First-principles data

* RhZrLiSi [F-43m]: DFT (r2SCAN) C44 99.94 GPa, Poisson's ratio ν_H in the Hill approximation 0.290, longitudinal sound velocity v_l (polycrystalline) 6.259 km/s, polycrystalline shear wave velocity 3.405 km/s, Θ_D (elastic) 461.6 K
* Au4NbMg3 [P4/mmm]: PET-MAD-S 1.6 (machine-learned potential) C44 64.20 GPa, Poisson's ratio ν_H in the Hill approximation 0.348, longitudinal sound velocity v_l (polycrystalline) 3.462 km/s, polycrystalline shear wave velocity 1.670 km/s, Θ_D (elastic) 215.5 K
* GaTi3Mn2S8 [R-3m]: MACE-MPA-0 (machine-learned potential) (remark: not the ground state) C44 25.95 GPa, Poisson's ratio ν_H in the Hill approximation 0.332, longitudinal sound velocity v_l (polycrystalline) 5.894 km/s, polycrystalline shear wave velocity 2.956 km/s, Θ_D (elastic) 369.9 K
* AlCrLa2O6 [P4/mmm]: CHGNet 0.3.0 (machine-learned potential) (remark: not the ground state) C44 84.24 GPa, Poisson's ratio ν_H in the Hill approximation 0.294, longitudinal sound velocity v_l (polycrystalline) 6.575 km/s, polycrystalline shear wave velocity 3.552 km/s, Θ_D (elastic) 521.5 K
* Hf3GeO8 [I-42m]: SevenNet-l3i5+D3(BJ) (machine-learned potential) C44 7.31 GPa, Poisson's ratio ν_H in the Hill approximation 0.424
* AuFe4Ta [F-43m]: DFT-PBEsol C44 127.3 GPa, max. atomic spin moment m_s 1.710 Bohr magnetons, Poisson's ratio ν_H in the Hill approximation 0.288, longitudinal sound velocity v_l (polycrystalline) 5.497 km/s, polycrystalline shear wave velocity 2.997 km/s, Θ_D (elastic) 428.7 K
* Pt2RhFe5 [I4/mmm]: MACE-MPA-0 (machine-learned potential) C44 113.2 GPa, Poisson's ratio ν_H in the Hill approximation 0.344, longitudinal sound velocity v_l (polycrystalline) 5.007 km/s, polycrystalline shear wave velocity 2.438 km/s, Θ_D (elastic) 342.8 K
* Hf4C2AsS [P-6m2]: PET-OMat-S (machine-learned potential) C44 142.3 GPa, Poisson's ratio ν_H in the Hill approximation 0.227, longitudinal sound velocity v_l (polycrystalline) 5.289 km/s, polycrystalline shear wave velocity 3.144 km/s, Θ_D (elastic) 416.5 K
* Ti2Al2BaO8 [P-3]: rigid-ion Morse (force field) C44 24.72 GPa, Poisson's ratio ν_H in the Hill approximation 0.298, longitudinal sound velocity v_l (polycrystalline) 5.680 km/s, polycrystalline shear wave velocity 3.046 km/s, Θ_D (elastic) 401.8 K
* In2Li4YCe [P4/mmm]: MACE-MPA-0 (machine-learned potential) C44 37.56 GPa, Poisson's ratio ν_H in the Hill approximation 0.211, longitudinal sound velocity v_l (polycrystalline) 4.354 km/s, polycrystalline shear wave velocity 2.636 km/s, Θ_D (elastic) 315.9 K
* AgBiSeTe [R-3m]: MACE-MPA-0+D3(BJ) (machine-learned potential) C44 12.57 GPa, Poisson's ratio ν_H in the Hill approximation 0.359, longitudinal sound velocity v_l (polycrystalline) 2.584 km/s, polycrystalline shear wave velocity 1.212 km/s, Θ_D (elastic) 133.5 K
* HgZn3S3Se [P3m1]: Stillinger-Weber (force field) C44 24.18 GPa, Poisson's ratio ν_H in the Hill approximation 0.355, longitudinal sound velocity v_l (polycrystalline) 4.522 km/s, polycrystalline shear wave velocity 2.146 km/s, Θ_D (elastic) 257.8 K
* Ag3Al [Pm-3m]: DFT-PBEsol C44 58.46 GPa, Poisson's ratio ν_H in the Hill approximation 0.371
* AlPdMg2 [P6_3/mmc]: EAM (force field) C44 18.89 GPa, Poisson's ratio ν_H in the Hill approximation 0.367, longitudinal sound velocity v_l (polycrystalline) 4.760 km/s, polycrystalline shear wave velocity 2.183 km/s, Θ_D (elastic) 269.5 K
* PtRh2Y3 [P4/mmm]: PET-OMAD-S (machine-learned potential) C44 38.69 GPa, Poisson's ratio ν_H in the Hill approximation 0.361, longitudinal sound velocity v_l (polycrystalline) 4.092 km/s, polycrystalline shear wave velocity 1.909 km/s, Θ_D (elastic) 236.9 K
* SnPtCd [F-43m]: DFT (r2SCAN) C44 27.54 GPa, Poisson's ratio ν_H in the Hill approximation 0.386, longitudinal sound velocity v_l (polycrystalline) 3.606 km/s, polycrystalline shear wave velocity 1.552 km/s, Θ_D (elastic) 187.2 K